WC run on Ru4Pd2Ni2Si5Ge3 [Cm] (remark: doubtful: it includes the strain energy of another functional's geometry) finished: energy of mixing from Ru2PdNiGe4 and Ru2PdNiSi4 in the Pm structure = 12.33 meV/atom